First-principles data

When a slab cut parallel to the (100) plane of NbTi<sub>2</sub>C (about 10 Å thick (on the ordered crystal's own axes), with Hf for the outermost Ti) is calculated with DFT (PBEsol), the work function is 3.93 eV.